{"compound": "Cd2STe", "space_group": "P3m1", "method": "DFT-PBE", "bulk modulus B [GPa]": 42}
{"compound": "AlN", "system": "sheet", "method": "DFT-r2SCAN", "ω_max(Γ) of the simulation cell [1/cm]": 938.1}
{"compound": "MoSi2-type Hf2Cu", "space_group": "I4/mmm", "system": "neutral Hf-on-Cu antisite, under -1% of biaxial strain in the (001) plane, 27-atom cell, Cu-rich", "method": "DFT-r2SCAN", "remark": "doubtful: it includes the strain energy of another functional's geometry", "defect formation energy [eV]": 3.24}
{"compound": "Li2TaNbO6", "space_group": "R3", "system": "Ti substituting for Ta, 1 in 4", "method": "DFT-PBEsol", "net spin magnetisation per cell [Bohr magnetons]": 1, "maximum local spin moment [Bohr magnetons]": 0.143}
{"compound": "GeN8Si5", "space_group": "I-4", "system": "Ce at the Si position (site 1 of 2), 1/10 substitution", "method": "PBE+D3(BJ)", "theoretical occupied-unoccupied gap [eV]": 0.549}
{"compound": "monoclinic HfO2", "space_group": "P21/c", "system": "(001) surface, 7.9 Å film", "method": "DFT-PBE", "ionization potential [eV]": 7.18}
{"compound": "AsGaInP", "space_group": "Pm", "method": "DFT-PBEsol", "mean nearest-neighbour (NN) distance of indium for a coordination number of 4 [Å]": 2.576, "mean nearest-neighbour (NN) distance of gallium for a coordination number of 4 [Å]": 2.419}
{"compound": "Hf3N8Nb5", "space_group": "Pmm2", "system": "C at the N position (site 2 of 4), 1/16 substitution", "method": "DFT-r2SCAN", "mean density of states in a window of roughly ±0.4 eV centred on E_F [states/eV per atom]": 0.307}
{"compound": "AlAs2Ga2P", "space_group": "P3m1", "system": "Si at the Ga position (next to 4 As), doped with 25% silicon", "method": "TASK", "remark": "doubtful", "net spin magnetisation per cell [Bohr magnetons]": 0.181, "maximum local spin moment [Bohr magnetons]": 0.036}
{"compound": "AlHf2Zr", "space_group": "Pmm2", "system": "Ti at the Al position, doped with 12.5% titanium", "method": "DFT-PBEsol", "mean density of states in a window of roughly ±0.4 eV centred on E_F [states/eV per atom]": 0.950}
{"compound": "Cd3Pd", "system": "(111)-oriented slab, about 7 Å thick, with silver in place of the outermost cadmium", "method": "PBEsol+SOC", "theoretical band-gap energy [eV]": 0.00}
{"compound": "Ge3Sn", "space_group": "Fmm2", "system": "neutral Sn monovacancy, tin-rich, 32 atoms/cell", "method": "DFT-PBE", "remark": "doubtful: it includes the strain energy of another functional's geometry", "defect formation energy [eV]": 1.73}
{"compound": "SeSnTe", "system": "As at the Se position in a sheet, doped with 25% arsenic", "method": "DFT-r2SCAN", "mean density of states in a window of roughly ±0.4 eV centred on E_F [states/eV per atom]": 0.327}
{"compound": "TiMo3N2", "space_group": "Imm2", "method": "r2SCAN+rVV10", "remark": "doubtful: it includes the strain energy of another functional's geometry", "ΔE_f [eV per atom]": -0.73}
{"compound": "Co3CuNi4", "space_group": "P3m1", "system": "Pd at the Ni position (site 4 of 4), doped with 6.25% palladium", "method": "DFT-PBEsol", "unit-cell edge length a [Å]": 2.470, "c-axis length [Å]": 16.15, "average distance from the dopant site to its 12 nearest neighbors [Å]": 2.497, "ΔV_atom/V_atom [%]": 1.537}
{"compound": "(11-20)-oriented Mg4Se3Te surface", "space_group": "R3m", "system": "4.3 Å thick film", "method": "PET-OMAD-S (machine-learned potential)", "surface energy σ [J/m2]": 0.36}